NaAuF4 [P4/mmm] | LDA | DOS near E_F (about ±0.2 eV): 0.159 states/eV per atom
CuGaSi2O6 [R3], at 5 GPa | PBEsol | theoretical lowest direct bandgap: 0.761 eV
RbUF6 [R-3] | PBEsol | bulk modulus B_0: 13 GPa
Hf3Ti2In3 [Immm] | HSE03 | DOS near E_F (about ±0.2 eV): 0.600 states/eV per atom
Zn2Zr3O8 [C2/m] | r2SCAN | electron effective mass: 0.75 m0
InB2NSb2 [P3m1] | PET-MAD-S 1.6 (machine-learned potential) | volume: 18 Å3/atom
Au8Zn2Al [C2/m] | PBEsol | Debye temperature from elastic wave velocities: 170.3 K
HfMo6P4 [P-6m2], pressure: 1.5 GPa | HSEsol | theoretical E_g: 0.0 eV
Nb10PdPt [C2/m] | HSE06 | DOS near E_F (about ±0.4 eV): 0.718 states/eV per atom
Ru5Co [Pmmm] | SevenNet-0 (machine-learned potential) | E_form: 0.1 eV per atom
Co5CuAl4 [P4/mmm] | PBEsol | E_form: -0.4 eV per atom
AcAgSeO6 [P312], lattice fixed to that of AcAgTeO6 | r2SCAN | mean nearest-neighbour distance: 1.949 Å | average distance from the Se site to its 6 nearest neighbors: 1.818 Å